According to DD-RSH-CAM, the Mg interstitial (Mg_i) in orthorhombic Sb2S3 has a nearest-neighbour distance dNN of Mg (neighbour: S), charge +2 of 2.35 angstrom and a nearest-neighbour distance dNN of Mg (neighbour: S), charge 0 of 2.35 angstrom.